First-principles data

Formula  Method  Remark  Result
potassium adatom on a free-standing trigonal-prismatic (2H) WSe2 monolayer  rev-vdW-DF2  depends on the cell's size; not checked against measurements  neutral defect formation energy referenced to bcc K -0.25 eV
substitutional Zr–S vacancy complex, with Zr at the W site, in freestanding monolayer 2H-WS2  rev-vdW-DF2  a lower bound, as the guest's own compounds aren't counted; not checked against measurements  E_f(q = 0), W-rich, μ_Zr = μ(hcp Zr) 1.12 eV; E_f(q = 0), S-rich, μ_Zr = μ(hcp Zr) -0.12 eV
free-standing 2H-MoTe2 monolayer with As at the Te site  rev-vdW-DF2  not checked against measurements  formation energy of the neutral defect relative to solid As and solid Te 0.86 eV
substitutional F at one S site next to a vacant S site in the same S plane of freestanding single-layer 2H-MoS2  r2SCAN+rVV10  a lower bound, as the guest's own compounds aren't counted; not checked against measurements  E_form of the neutral defect, Mo-rich, F reference: F2 gas -0.78 eV; E_form of the neutral defect, S-rich, F reference: F2 gas 2.00 eV
B interstitial impurity inside a free-standing trigonal-prismatic (2H) MoSe2 monolayer  rev-vdW-DF2  not checked against measurements  ΔHf for q = 0 with α-B as the reservoir 2.72 eV
bromine adatom on free-standing monolayer hexagonal BN  HSE06  not checked against measurements  neutral-state formation energy with the Br chemical potential set to elemental solid Br 0.97 eV
W on Hf's site in free-standing monolayer 1T-HfS2  HSE06  a lower bound, as the guest's own compounds aren't counted; not checked against measurements  E_f (q = 0, Hf-rich, μ_W = μ(bcc W)) 4.49 eV; E_f (q = 0, S-rich, μ_W = μ(bcc W)) -0.82 eV
Zr-site Hf in free-standing 1T-ZrS2 single layer  r2SCAN+rVV10  a lower bound, as the guest's own compounds aren't counted; not checked against measurements  E_f(q = 0), Zr-rich, μ_Hf = μ(hcp Hf) -0.01 eV; E_f(q = 0), S-rich, μ_Hf = μ(hcp Hf) -5.20 eV